Within RPBE on rescaled r2SCAN geometries, an extra F atom in amorphous Ti37Al27C36 (in one cell, at the most stable site, with nearby atoms Ti 2.06, Ti 2.16, Ti 2.22, Ti 2.31 Å away, without zero-point energy) (remark: not checked against measurements; the glass itself settled at a site, which makes this unsure; a site's energy may be too low, if the glass itself settled; a most stable site has a host atom moved to another place, and a lower one may have been missed; a learned potential made the glass) is found to have a solution energy E_sol at the lowest-energy site (per atom, referenced to F₂ gas) of -2.94 eV.
one additional O atom incorporated in an amorphous Ta₅₀C₂₅N₂₅ matrix (single cell, lowest-energy site, Ta neighbors at 2.11, 2.13, 2.14 and 2.38 Å, no ZPE) was studied in RPBE on rescaled r2SCAN geometries (remark: not checked against measurements; a most stable site has a host atom moved to another place, and a lower one may have been missed; a learned potential made the glass), where its dissolution energy per atom from gaseous triplet O₂ at the most stable site equals -3.34 eV.
one additional Cl atom incorporated in an amorphous MoN matrix (in one cell, at the most stable site, with nearby atoms Mo 2.38, Mo 2.41, Mo 2.49, N 2.61, N 2.71 Å away, without zero-point energy) was studied in r²SCAN (remark: not checked against measurements; the glass itself settled at a site, which makes this unsure; a most stable site has a host atom moved to another place, and a lower one may have been missed; a learned potential made the glass), where its solution energy E_sol at the lowest-energy site (per atom, referenced to Cl₂ gas) equals -0.97 eV.
an extra C atom in amorphous Ru50Ta50 (in one cell, at the most stable site, with nearby atoms Ru 2.17, Ta 2.17, Ru 2.18, Ta 2.20, Ta 2.28, Ta 2.31, Ta 2.37 Å away, without zero-point energy) was studied in PBEsol on rescaled r2SCAN geometries (remark: not checked against measurements; a learned potential made the glass), where its solution energy at the most stable site (per atom, from diamond) equals -1.03 eV.